Computed values

According to r²SCAN+rVV10, Li2In2GeSe6 (space group Cc) has a ρ of 4.63 g/cm³, a formation energy with respect to competing phases of 6 meV atom⁻¹ and a cohesive energy of 3.44 eV per atom. In experiments on it, the density is 4.642 g/cm³ (monoclinic, X-ray density).
At the r2SCAN meta-GGA level, ThO(CN2) (space group P2_1/m) shows a ρ of 7.33 g/cm³ and a cohesive energy of 6.93 eV per atom.
According to GGA-PBE, Cs3Tl2In (space group C2/m) has a ρ of 5.01 g/cm³, a formation energy with respect to competing phases of -1 meV atom⁻¹ and a cohesive energy of 1.55 eV per atom.
At the r2SCAN meta-GGA level, LaMn2Ni3 (space group Pmma) shows a ρ of 7.48 g/cm³, a formation energy with respect to competing phases of 61 meV atom⁻¹, a cohesive energy of 4.28 eV per atom and a N(EF) of 0.60 per eV per atom.
According to GGA-PBE, ErRhTe (space group F-43m) has a ρ of 9.66 g/cm³, a formation energy with respect to competing phases of -69 meV atom⁻¹ and a N(EF) of 0.01 per eV per atom.
According to r2SCAN meta-GGA, LuAlO3 (space group Pnma) has a ρ of 8.37 g/cm³, a formation energy with respect to competing phases of 8 meV atom⁻¹ and a cohesive energy of 6.90 eV per atom. Measurements on it find a density of 8.34 g/cm³ (perovskite, single crystal).
According to r2SCAN meta-GGA, LiCo2Ge (space group Fm-3m) has a ρ of 7.71 g/cm³, a formation energy with respect to competing phases of 95 meV atom⁻¹, a cohesive energy of 3.80 eV per atom and a N(EF) of 0.37 per eV per atom.
At the GGA-PBE level, MnFe (space group P4/mmm) shows a ρ of 8.33 g/cm³, a formation energy with respect to competing phases of 14 meV atom⁻¹, a cohesive energy of 4.40 eV per atom and a N(EF) of 0.89 per eV per atom.
According to r2SCAN meta-GGA, MgOsGe2 (space group Cmcm) has a ρ of 9.36 g/cm³, a formation energy with respect to competing phases of 19 meV atom⁻¹, a cohesive energy of 4.54 eV per atom and a N(EF) of 0.15 per eV per atom.
According to r²SCAN+U, orthorhombic lead manganese tungstate (space group Pnma) has a ρ of 9.02 g/cm³ and a formation energy with respect to competing phases of -5 meV atom⁻¹.
According to r2SCAN meta-GGA, LuTiSn (space group I4/mmm) has a ρ of 8.16 g/cm³, a formation energy with respect to competing phases of 9 meV atom⁻¹, a cohesive energy of 4.66 eV per atom and a N(EF) of 0.51 per eV per atom.
At the r²SCAN+rVV10 level, calcium manganite (space group R-3) shows a ρ of 4.18 g/cm³ and a cohesive energy of 5.47 eV per atom.
At the HSE06 hybrid DFT level, KNd2NbO6 (space group C2/m) shows a ρ of 5.67 g/cm³ and a formation energy with respect to competing phases of -20 meV atom⁻¹.
According to r²SCAN+rVV10, Cs2CoPdF6 (space group Fm-3m) has a ρ of 5.83 g/cm³, a formation energy with respect to competing phases of 7 meV atom⁻¹ and a cohesive energy of 4.03 eV per atom.
According to GGA-PBE, KAu3Sn3 (space group Pmmn) has a ρ of 9.24 g/cm³, a formation energy with respect to competing phases of -22 meV atom⁻¹, a cohesive energy of 3.08 eV per atom and a N(EF) of 0.37 per eV per atom.
At the r²SCAN+rVV10 level, NaCaGaN2 (space group Ima2) shows a ρ of 3.85 g/cm³ and a cohesive energy of 3.81 eV per atom.
At the GGA-PBE level, KMn2F6 (space group Fm-3m) shows a ρ of 3.27 g/cm³, a formation energy with respect to competing phases of -8 meV atom⁻¹, a cohesive energy of 4.29 eV per atom and a N(EF) of 0.16 per eV per atom.
According to GGA-PBE, silver bismuth sulfide (space group Fd-3m) has a ρ of 6.98 g/cm³, a formation energy with respect to competing phases of 25 meV atom⁻¹ and a cohesive energy of 3.03 eV per atom. As measured, AgBiS2 (matildite, P-3m1) has a density of 6.9 g/cm³.
According to r2SCAN meta-GGA, Mn3IrH (space group P63/mmc) has a ρ of 10.32 g/cm³, a formation energy with respect to competing phases of 21 meV atom⁻¹, a cohesive energy of 4.10 eV per atom and a N(EF) of 0.50 per eV per atom.
According to r²SCAN+U, Rb2FeI3Br (space group P2) has a ρ of 3.09 g/cm³ and a formation energy with respect to competing phases of 31 meV atom⁻¹.
At the r²SCAN+U level, BaNiO2 (space group I-42d) shows a ρ of 6.16 g/cm³ and a formation energy with respect to competing phases of 167 meV atom⁻¹.
At the r²SCAN+rVV10 level, NaAlP8 (space group P-1) shows a ρ of 2.55 g/cm³, a formation energy with respect to competing phases of 58 meV atom⁻¹ and a cohesive energy of 3.56 eV per atom.
At the r²SCAN+U level, CaFeO2Cl (space group Cmcm) shows a ρ of 3.29 g/cm³.
According to r²SCAN+rVV10, barium zirconium selenide (space group Fddd) has a ρ of 4.88 g/cm³, a formation energy with respect to competing phases of 180 meV atom⁻¹ and a cohesive energy of 5.05 eV per atom.